N12 gives HfNiP in Pnma a density of states within about 0.4 eV of the Fermi level of 0.494 states/eV per atom.

vdW-DF3-opt2 gives Pt3In2 in P63/mmc (remark: doubtful) a density of states within about 0.4 eV of the Fermi level of 0.226 states/eV per atom.

r2SCAN+SOC gives a neutral vanadium antisite on the molybdenum site in a sheet of MoVS$_4$ (36-site supercell) a density of states within about 0.4 eV of the Fermi level of 0.522 states/eV per atom.

PBEsol predicts that a neutral O interstitial in La3Co2Sn7 in P2/m (24-atom cell) has a density of states within about 0.4 eV of the Fermi level of 0.590 states/eV per atom.

HSE03 predicts that Cu3Sn in P63/mmc has a density of states within about 0.4 eV of the Fermi level of 0.220 states/eV per atom.

r2SCAN+D4+SOC gives Bi4As3 in R-3m a density of states within about 0.4 eV of the Fermi level of 0.498 states/eV per atom.

optB88-vdW predicts that Cd substituting for In in BaAu2InBi in I-4m2 (1 in 5) has a density of states within about 0.4 eV of the Fermi level of 0.477 states/eV per atom.

r2SCAN gives a titanium-on-niobium substitution (Ti$_{Nb}$) (next to 8 Nb) in Nb$_3$Rh in #123 (1 of 24 replaced) a density of states within about 0.4 eV of the Fermi level of 0.877 states/eV per atom.

r2SCAN predicts that a chlorine-on-oxygen substitution (Cl$_{O}$) (4-fold site) in CaCu$_2$O$_3$ in #59 (1 of 24 replaced) has a density of states within about 0.4 eV of the Fermi level of 0.261 states/eV per atom.

r2SCAN predicts that Zr3Co4Ge4 in Immm has a density of states within about 0.4 eV of the Fermi level of 0.679 states/eV per atom.

r2SCAN predicts that Hf$_2$TiSe$_3$Te$_3$ in #156 (remark: doubtful) has a density of states within about 0.4 eV of the Fermi level of 0.240 states/eV per atom.

r2SCAN gives O substituting for N (next to 6 Ti) in Ti5Hf2C2N5 in P-1 (1 in 10) a density of states within about 0.4 eV of the Fermi level of 0.330 states/eV per atom.